Calculated properties

## ZnMgO2 [P3m1, #156], P3m1 ordering, 50% unlike pairs
MACE-MPA-0 (machine-learned potential) results
energy relative to the P3m1 ordering with 33% unlike pairs: -2.573 meV atom⁻¹

## AlGaN2 [P3m1, #156], P3m1 ordering, 17% unlike pairs
PET-OMAD-S+D3(BJ) (machine-learned potential) results
energy relative to the P3m1 ordering with 33% unlike pairs: -0.372 meV atom⁻¹

## Zn2MgO3 [P3m1, #156], P3m1 ordering, 17% unlike pairs
AM05 results
remark: doubtful: it includes the strain energy of another functional's geometry
energy relative to the P3m1 ordering with 33% unlike pairs: 2.887 meV atom⁻¹

## Al2GaN3 [P63mc, #186]
DFT-PBE results
remark: doubtful: it includes the strain energy of another functional's geometry
energy relative to the P3m1 ordering with 33% unlike pairs: 0.070 meV atom⁻¹

## Cd2SSe [P3m1, #156], P3m1 ordering, 17% unlike pairs
DFT-PBEsol results
energy relative to the P3m1 ordering with 33% unlike pairs: -0.313 meV atom⁻¹